alpha-quartz SiO₂ (P3₂21), V_O defect, charge 0, atom: Si with 3 O at 1.63 to 1.64 Å and 1 Si at 2.41 Å, 1.4 Å from the defect / r2SCAN (remark: the vacancy's electrons may be shared out unevenly) / ground-state q_Bader(Si): 2.43 e / defect-induced change in the Bader charge on silicon: -0.80 e